DFT results

a (120)-oriented perovskite strontium stannate surface [Pnma] was studied in DFT-PBEsol, where its surface energy equals 1.4 J/m².
a (10-2)-oriented NaHgGe surface [P21/c] was studied in DFT-r2SCAN, where its surface energy equals 0.4 J/m².
Within DFT-r2SCAN, a (211)-oriented Zr2Co2Zn surface [P4/mbm] is found to have a surface energy of 1.9 J/m².
a (100)-oriented ScIrAl5 surface [P4/mmm] was studied in DFT-r2SCAN, where its surface energy equals 1.7 J/m².
Within DFT-r2SCAN, a (112)-oriented Mn2Pd9Tl surface [P4/mmm] is found to have a surface energy of 1.4 J/m².
a (20-1)-oriented Ba2(O2)F2 surface [C2/m] was studied in DFT-r2SCAN, where its surface energy equals 0.4 J/m².
a (110)-oriented ordered CdSn0.5Ge0.5P2 surface [I-4] was studied in r2SCAN+rVV10, where its surface energy equals 0.8 J/m².
Within DFT-r2SCAN, a (012)-oriented BaPd2Bi2 surface [P21/m] (remark: perhaps lowered by a distortion) is found to have a surface energy of 0.7 J/m².
A (-111)-oriented surface of Sr8Cr7O28(SO4) [P1] (no spin) was studied in DFT-r2SCAN, where its surface energy equals 0.4 J/m².
a (210)-oriented ordered Mg0.75Zn0.25Te surface [P-43m] was studied in r2SCAN+rVV10, where its surface energy equals 0.6 J/m².
Within DFT-r2SCAN, a (211)-oriented ordered HfSn0.875Ge0.125O4 surface [Fmmm] is found to have a surface energy of 1.6 J/m².
a (10-2)-oriented Mg4Al3Cr4AsS16 surface [P2/m] was studied in DFT-r2SCAN, where its surface energy equals 0.9 J/m².